mBEEF run on tetragonal La2W4PbSiGe2C2 (I4mm) finished: mean atomic volume = 17.2 A^3/atom
MACE-MPA-0 (machine-learned potential) run on PbSi7C2Ge6 (Imm2) finished: mean atomic volume = 19.5 A^3/atom
PBEsol run on Li3HF2 (Immm) finished: mean atomic volume = 8.0 A^3/atom
rVV10 run on trigonal InSnS3 (P-31m) finished: mean atomic volume = 25.4 A^3/atom
PBEsol run on hexagonal Hf2S (P63/mmc), -2.4% equibiaxial strain in (10-10) finished: mean atomic volume = 18.4 A^3/atom
PBEsol run on Ca3InO (Pm-3m) finished: mean atomic volume = 22.4 A^3/atom
HSE06 run on rhombohedral MgCdSSe (R3m), -0.75% equibiaxial strain in (0001) finished: mean atomic volume = 25.5 A^3/atom
SevenNet-0 (machine-learned potential) run on tetragonal ScRhPd2 (P4/mmm) finished: mean atomic volume = 15.9 A^3/atom